Calculated properties

a Si dangling bond (backed by three C) near the interface of SiO2 on the polar faces of 4H-SiC, 0.8 Å into the 4H-SiC from interface 1, the Si face, (0001), of 4H-SiC against SiO2, total charge 0, reaction: Si-H + HF → Si-F + H2; hybrid DFT (HSE06) (remark: one path at one site in one model; not checked against measurements); energy barrier from the initial state to the transition state: 1.53 eV; reverse reaction barrier: 2.01 eV; reaction energy ΔE_r (E_FS − E_IS): -0.48 eV